Calculated properties

Crystal; Case; Method; Remark; Thermodynamic energy threshold E_thr at 0 K [eV]
gas-phase electron-impact dissociative ionization P(NH2) + e⁻ → NH2⁺ + P + 2e⁻; -; r2SCAN-D4//ωB97X-D3(BJ); "not checked against measurements; a ground state's spin is unsure"; 14.19
gas-phase dissociative electron attachment e⁻ + Nb(NtBu)H3 → Nb(NtBu)H2 + H⁻; -; ωB97M-V//ωB97X-D3(BJ); not checked against measurements; 2.26
gas-phase dissociative ionization e⁻ + Rh(thd)(CO)2 → Rh(thd)(CO)⁺ + CO + 2 e⁻; thd: 2,2,6,6-tetramethyl-3,5-heptanedionato; B2GP-PLYP-D3(BJ)//ωB97X-D3(BJ); not checked against measurements; 9.96
Cl-atom loss on electron ionization of gaseous AlCl2(NiPr2) (products: AlCl(NiPr2)⁺ + Cl + 2 e⁻); -; PBE0-D3(BJ)//ωB97X-D3(BJ); not checked against measurements; 11.19
the gas-phase ion-pair formation e⁻ + Sn(NMe2) → Sn⁺ + NMe2⁻ + e⁻; -; ωB97M-V//ωB97X-D3(BJ); not checked against measurements; 9.04
gas-phase ion-pair formation e⁻ + CH2tBu → Me2C=CH2⁺ + CH3⁻ + e⁻; parent molecule: neopentyl radical; r2SCAN-D4//ωB97X-D3(BJ); not checked against measurements; 9.71
the gas-phase ion-pair formation e⁻ + AsO2I → AsO2⁻ + I⁺ + e⁻; -; CCSD(T)//ωB97X-D3(BJ); not checked against measurements; 8.26
electron-impact ion-pair formation from gas-phase NbH5 giving rearranged NbH4⁺ and H⁻; -; B2GP-PLYP-D3(BJ)//ωB97X-D3(BJ); not checked against measurements; 9.46
gas-phase ion-pair formation e⁻ + Si(SiMe3)F2 → SiF2⁻ + SiMe3⁺ + e⁻; -; CCSD(T)//ωB97X-D3(BJ); not checked against measurements; 7.36
the gas-phase ion-pair formation e⁻ + HfH3(SH) → HfH2(SH)⁺ + H⁻ + e⁻; -; ωB97M-V//ωB97X-D3(BJ); not checked against measurements; 9.73
the gas-phase dissociative ionization e⁻ + c-C5HF7 → C5HF6⁺ (SMILES F[C]1C(F)=CC(F)(F)C1(F)F) + F + 2 e⁻; parent molecule: 1,3,3,4,4,5,5-heptafluorocyclopentene; PBE0-D3(BJ)//ωB97X-D3(BJ); -; 13.18
gas-phase dissociative ionization e⁻ + Rh(hfac)(C2H4)2 → Rh(hfac)(C2H4) + C2H4⁺ + 2 e⁻; hfac: hexafluoroacetylacetonato; PBE0-D3(BJ)//ωB97X-D3(BJ); not checked against measurements; 12.02
gas-phase dissociative ionization e⁻ + InBr3(SMe2) → InBr2(SMe2) + Br⁺ + 2 e⁻; -; B2GP-PLYP-D3(BJ)//ωB97X-D3(BJ); not checked against measurements; 15.10
the gas-phase dissociative ionization e⁻ + CF3SO3H → CF2SO2OH + F⁺ + 2 e⁻; parent molecule: trifluoromethanesulfonic acid; B2GP-PLYP-D3(BJ)//ωB97X-D3(BJ); not checked against measurements; 22.49
dissociative ionization of gaseous HfCl(OH)3 to HfCl(OH)2⁺ + OH + 2e⁻ by electron impact; -; PBE0-D3(BJ)//ωB97X-D3(BJ); not checked against measurements; 12.41
gas-phase dissociative electron attachment e⁻ + Sn(CH2SiMe3)Cl3 → Sn(CH2SiMe3)Cl2 + Cl⁻; -; PBE0-D3(BJ)//ωB97X-D3(BJ); not checked against measurements; 0.18
dissociative electron attachment to gas-phase CF3OCH3 forming CH3⁻ and CF3O; parent molecule: methyl trifluoromethyl ether; r2SCAN-D4//ωB97X-D3(BJ); not checked against measurements; 3.89
gas-phase dissociative ionization e⁻ + YHEt2 → YHEt⁺ (rearranged) + C2H5 + 2 e⁻; -; PBE0-D3(BJ)//ωB97X-D3(BJ); not checked against measurements; 8.25
reaction SiH2I2(g) + e⁻ → SiH2I(g) + I⁻(g); -; B2GP-PLYP-D3(BJ)//ωB97X-D3(BJ); not checked against measurements; 0.13
gas-phase dissociative ionization e⁻ + ZnMeI → ZnI⁺ + CH3 + 2 e⁻; -; r2SCAN-D4//ωB97X-D3(BJ); not checked against measurements; 11.36
the gas-phase dissociative electron attachment e⁻ + SiCl2(OSiH3) → SiCl2⁻ + SiH3O; -; CCSD(T)//ωB97X-D3(BJ); not checked against measurements; 2.68
gas-phase ion-pair formation e⁻ + MeCH=NH → HCNH⁺ + CH3⁻ + e⁻; parent molecule: ethanimine; B2GP-PLYP-D3(BJ)//ωB97X-D3(BJ); not checked against measurements; 10.78
gas-phase dissociative ionization e⁻ + Se(OMe) → Se + OCH3⁺ (rearranged) + 2 e⁻; -; r2SCAN-D4//ωB97X-D3(BJ); not checked against measurements; 9.77
the gas-phase dissociative electron attachment e⁻ + MoCl3(OiPr) → MoCl2(OiPr) + Cl⁻; -; r2SCAN-D4//ωB97X-D3(BJ); not checked against measurements; 0.06